DFT results

| Crystal | Symmetry | Functional | Magnetic moment per atom [μB/atom] |
|---|---|---|---|
| AuSn2 | P-3m1 | r2SCAN+rVV10 | 0.00 |
| MoCrAlB2 | Cmcm | r2SCAN | 0.00 |